With r2SCAN meta-GGA, we obtain for Se replacing O (Se<sub>O</sub>) in c-In<sub>2</sub>O<sub>3</sub> (neutral) an on-site force constant of Se (softest direction) of 8.8 eV/Å², an on-site force constant of Se (intermediate direction) of 11.2 eV/Å² and an on-site force constant of Se (stiffest direction) of 24.6 eV/Å².

Calculations on Se on C's site in 4H-SiC in P63mc (4H polytype, hexagonal (h) C site, neutral) with r2SCAN meta-GGA yield an on-site force constant of Se (softest direction) of 16.1 eV/Å², an on-site force constant of Se (intermediate direction) of 22.1 eV/Å² and an on-site force constant of Se (stiffest direction) of 22.2 eV/Å².